Computed values

SrGaAsO (P63mc, hexagonal) / r2SCAN with spin–orbit coupling / intrinsic conductivity normalised by the relaxation time τ at 900 K: 0.00018 ×10¹⁸ per Ω m s
calcium silver fluoride CaAg6F8 (R-3, rhombohedral) / r2SCAN with spin–orbit coupling (remark: The undoped crystal's own electrons and holes change the coefficient by 10 μV/K or more up to 10¹⁸ per cm³ at 600 K and up to 10¹⁹ at 900 K, and the second set's often at heavier doping and lower temperature too. Those values, of which some even have their sign reversed, hang on the gap, and on giving electrons and holes the same relaxation time. r2SCAN usually makes a gap too narrow. HSE06 gives these bands a gap of 2.36 eV; The holes are so heavy that they may hop rather than move in bands, which the calculation assumes) / intrinsic conductivity normalised by the relaxation time τ at 600 K: 0.00067 ×10¹⁸ per Ω m s / intrinsic conductivity normalised by the relaxation time τ at 900 K: 0.035 ×10¹⁸ per Ω m s
barium hafnium sulfide Ba5Hf4S13 (I4/mmm, tetragonal) / r2SCAN with spin–orbit coupling (remark: The undoped crystal's own electrons and holes change the coefficient by 10 μV/K or more up to 10¹⁹ per cm³ at 900 K, and the second set's often at heavier doping and lower temperature too. Those values hang on the gap, and on giving electrons and holes the same relaxation time. r2SCAN usually makes a gap too narrow. HSE06 gives these bands a gap of 1.37 eV) / conductivity-to-relaxation-time ratio (undoped, a direction, 600 K): 0.0027 ×10¹⁸ per Ω m s / conductivity-to-relaxation-time ratio (undoped, a direction, 900 K): 0.083 ×10¹⁸ per Ω m s
tin sulfide Sn3S4 (C2/m, monoclinic) / r2SCAN with spin–orbit coupling (remark: The undoped crystal's own electrons and holes change the coefficient by 10 μV/K or more up to 10¹⁸ per cm³ at 600 K and up to 10¹⁹ at 900 K, and the second set's often at heavier doping and lower temperature too. Those values, of which some even have their sign reversed, hang on the gap, and on giving electrons and holes the same relaxation time. r2SCAN usually makes a gap too narrow. HSE06 gives these bands a gap of 0.73 eV) / intrinsic electrical conductivity in the most conductive direction divided by the relaxation time at 300 K: 0.00041 ×10¹⁸ per Ω m s / intrinsic electrical conductivity in the most conductive direction divided by the relaxation time at 600 K: 0.095 ×10¹⁸ per Ω m s / intrinsic electrical conductivity in the most conductive direction divided by the relaxation time at 900 K: 0.71 ×10¹⁸ per Ω m s / undoped σ/τ along the second-best conducting axis at 300 K: 0.00010 ×10¹⁸ per Ω m s / undoped σ/τ along the second-best conducting axis at 600 K: 0.030 ×10¹⁸ per Ω m s / undoped σ/τ along the second-best conducting axis at 900 K: 0.31 ×10¹⁸ per Ω m s